{"formula": "β-Ga2O3", "sg": "C2/m", "case": "Ca on Ga's site next to a vacancy of Ga", "xc": "HSE", "remark": "Ca_Ga–v_Ga(-4) may not be converged; Ca_Ga–v_Ga can rearrange into a lower defect; v_Ga can rearrange into a lower defect", "pair binding energy (n-type limit, E_F = E_c, positive if bound) [eV]": -0.60}
{"formula": "θ-Al2O3", "sg": "C2/m", "case": "F on O's site next to interstitial H", "xc": "HSE", "pair binding energy ((F(O)-Hᵢ)⁺² from F(O)⁺¹ + Hᵢ⁺¹, positive if bound) [eV]": -0.47, "pair binding energy ((F(O)-Hᵢ)⁰ from F(O)⁺¹ + Hᵢ⁻¹, positive if bound) [eV]": 0.95, "pair binding energy ((F(O)-Hᵢ)⁻² from F(O)⁻¹ + Hᵢ⁻¹, positive if bound) [eV]": 0.03}
{"formula": "monoclinic HfO₂", "sg": "P2₁/c", "case": "Lu(Hf)-Sc(Hf) associate", "xc": "HSE", "remark": "the host may rearrange around Lu_Hf–Sc_Hf(+2); the host may rearrange around Sc_Hf(+1)", "pair binding energy ((Lu(Hf)-Sc(Hf))⁺² from Lu(Hf)⁺¹ + Sc(Hf)⁺¹, positive if bound) [eV]": 0.91}
{"formula": "β-N₄Si₃", "case": "Hf(Si)-Si(N) associate", "xc": "r²SCAN", "remark": "some electrons of Hf_Si–Si_N(-3) may be the host's own; some electrons of Hf_Si(-2) may be the host's own", "pair binding energy ((Hf(Si)-Si(N))⁻³ from Hf(Si)⁻² + Si(N)⁻¹, positive if bound) [eV]": -0.06}